DFT results

crystal, space group, theory, magnetization M [Bohr magnetons per atom]
Ga7AlP8, "F-43m, No. 216", r²SCAN, 0.00
Ni5(TeO3)4Cl2, C2/c, r2SCAN+U+rVV10, 0.00